Computed values

Crystal; Symmetry; System; Functional; Remark; Result
monoclinic KHBrI; #6; neutral potassium self-interstitial, 48-atom supercell; r2SCAN meta-GGA; doubtful: the moment doesn't fit the electron count, so bands are partly filled on this k-mesh; "total magnetization of the cell 0.750 μ_B; max. atomic spin moment ms 0.047 μ_B"
HP3-SiS2; -; silicon-site zinc, 1 out of 8; rSCAN; -; "total magnetization of the cell 2 μ_B; max. atomic spin moment ms 0.224 μ_B"
triclinic Cu3Nb2O8; #2; niobium-site gallium, 1 out of 4; HSE06 hybrid DFT; "not the ground state; doubtful: two programs disagree under PBEsol"; total magnetization of the cell 4 μ_B
monoclinic RaBiO2I; #15; oxygen-site nitrogen, 1 out of 12; GGA-PBEsol; -; "total magnetization of the cell 1 μ_B; max. atomic spin moment ms 0.515 μ_B"
Cd2Zn2Se3Te; Pm; As substituting for Se (site 5 of 6), 1 in 12; GGA-PBEsol; doubtful; "total magnetization of the cell 0.333 μ_B; max. atomic spin moment ms 0.093 μ_B"
Rb2Ba3Cu2Sb2S10; P-1; Cl substituting for S (next to 1 Sb), 1 in 20; DFT-LDA; -; "total magnetization of the cell 0.993 μ_B; max. atomic spin moment ms 0.310 μ_B"
HfTiI6; P-31m; neutral I vacancy, 24-atom cell; HSE06 hybrid DFT; doubtful: the cells may differ in a second way, such as a distortion that only some of them made, so their differences needn't come from the stated change; "total magnetization of the cell 5 μ_B; max. atomic spin moment ms 1.578 μ_B"
tetragonal Li2CuAsS4; #121; lithium-site nickel, 1 out of 8; DFT-LDA; -; "total magnetization of the cell 1 μ_B; max. atomic spin moment ms 0.579 μ_B"
wurtzite MgSe; -; selenium-site germanium, 1 out of 24; r2SCAN+rVV10; -; "total magnetization of the cell 2 μ_B; max. atomic spin moment ms 0.704 μ_B"
tetragonal Cs2NaAuF6; #139; fluorine-site sulfur (6-fold site), 1 out of 18; OFR2; -; "total magnetization of the cell 1 μ_B; max. atomic spin moment ms 0.490 μ_B"
orthorhombic InVO4; #63; vanadium-site scandium, 1 out of 6; GGA-PBEsol; -; "total magnetization of the cell 2 μ_B; max. atomic spin moment ms 0.659 μ_B"
orthorhombic Y2MnS4; #36; sulfur-site nitrogen (site 4 of 4), 1 out of 16; r2SCAN+rVV10; not the ground state; "total magnetization of the cell 19 μ_B; max. atomic spin moment ms 4.391 μ_B"
LiMnSb; P4/nmm; neutral Li-on-Mn antisite, 24-atom cell; r2SCAN meta-GGA; doubtful: the moment doesn't fit the electron count, so bands are partly filled on this k-mesh; "total magnetization of the cell 4.439 μ_B; max. atomic spin moment ms 4.343 μ_B"
triclinic LaTiNO2; #1; oxygen-site arsenic (site 6 of 8), dopant: As, 6.25%; GGA-PBEsol; -; "total magnetization of the cell 1 μ_B; max. atomic spin moment ms 0.234 μ_B"
monoclinic MgZn2S2Se; #8; neutral zinc vacancy defect (next to 2 S and 2 Se), 36-atom supercell; DFT-LDA; doubtful: the moment doesn't fit the electron count, so bands are partly filled on this k-mesh; "total magnetization of the cell 1.283 μ_B; max. atomic spin moment ms 0.259 μ_B"
triclinic V2Pt2S3Se5; #1; vanadium-site antimony (next to 3 S and 3 Se), 1 out of 4; BEEF-vdW; doubtful: the moment doesn't fit the electron count, so bands are partly filled on this k-mesh; "total magnetization of the cell 3.842 μ_B; max. atomic spin moment ms 1.570 μ_B"
rhombohedral Ti4Ir2Co; #166; neutral titanium vacancy defect (7-fold site), 28-atom supercell; HSE06 hybrid DFT; doubtful; total magnetization of the cell 3.377 μ_B
rhombohedral In6AlP5Sb2; #160; neutral antimony vacancy defect (next to 1 Al and 3 In), 42-atom supercell; r2SCAN meta-GGA; doubtful: the moment doesn't fit the electron count, so bands are partly filled on this k-mesh; "total magnetization of the cell 0.840 μ_B; max. atomic spin moment ms 0.104 μ_B"
eulytine (Bi4Si3O12); -; silicon-site vanadium, 1 out of 6; r2SCAN meta-GGA; -; "total magnetization of the cell 1 μ_B; max. atomic spin moment ms 0.754 μ_B"
orthorhombic AgNCO; #63; silver-site chromium, 1 out of 8; TM; doubtful: the moment doesn't fit the electron count, so bands are partly filled on this k-mesh; "total magnetization of the cell 4.779 μ_B; max. atomic spin moment ms 3.853 μ_B"
monoclinic AcCN2F; #11; carbon-site antimony, 1 out of 6; GGA-PBEsol; -; "total magnetization of the cell 1 μ_B; max. atomic spin moment ms 0.283 μ_B"
kesterite-type Cu2ZnGeS4; -; copper-site palladium (site 1 of 2), 1 out of 8; GGA-PBEsol; doubtful; "total magnetization of the cell 0.122 μ_B; max. atomic spin moment ms 0.048 μ_B"
rhombohedral In3Al5P8; #160; aluminum-site nickel (site 4 of 5), 1 out of 20; GGA-PBEsol; doubtful: the moment doesn't fit the electron count, so bands are partly filled on this k-mesh; "total magnetization of the cell 0.792 μ_B; max. atomic spin moment ms 0.322 μ_B"
InAlAsSb; P3m1; neutral In-on-As antisite, 36-atom cell; r2SCAN meta-GGA; doubtful; "total magnetization of the cell 0.250 μ_B; max. atomic spin moment ms 0.025 μ_B"
stishovite (SiO2); #136; silicon-site sodium, dopant: Na, 25%; PBEsol+SOC; -; "total magnetization of the cell 3 μ_B; max. atomic spin moment ms 0.582 μ_B; maximum absolute site-resolved orbital moment m_orb 0.003 μ_B"
monoclinic V5S8; #12; vanadium-site phosphorus (site 1 of 3), dopant: P, 20%; HSE06 hybrid DFT; -; "total magnetization of the cell 7 μ_B; max. atomic spin moment ms 1.782 μ_B"
orthorhombic Cs2As3; #69; arsenic-site tin (site 2 of 2), 1 out of 18; GGA-PBEsol; doubtful: the moment doesn't fit the electron count, so bands are partly filled on this k-mesh; "total magnetization of the cell 0.557 μ_B; max. atomic spin moment ms 0.071 μ_B"
orthorhombic Ga2MnWO8; #65; gallium-site mercury, 1 out of 8; r2SCAN meta-GGA; doubtful; total magnetization of the cell 11 μ_B
Ga2Al2P3As; Cmm2; neutral Al-on-As antisite, 32-atom cell; MS-PBEl; -; "total magnetization of the cell 2 μ_B; max. atomic spin moment ms 0.162 μ_B"
GdSF; P4/nmm; Bi substituting for S, 1 in 8; GGA-PBEsol; doubtful; "total magnetization of the cell 56.56 μ_B; max. atomic spin moment ms 6.899 μ_B"
hexagonal InGaSe2; #187; gallium-site magnesium (next to 1 In and 3 Se), 1 out of 12; r2SCAN+rVV10; doubtful: the moment doesn't fit the electron count, so bands are partly filled on this k-mesh; "total magnetization of the cell 0.777 μ_B; max. atomic spin moment ms 0.097 μ_B"
trigonal ZnO; #156; zinc-site silver (site 6 of 6), dopant: Ag, 16.7%; TASK; -; "total magnetization of the cell 0.985 μ_B; max. atomic spin moment ms 0.556 μ_B"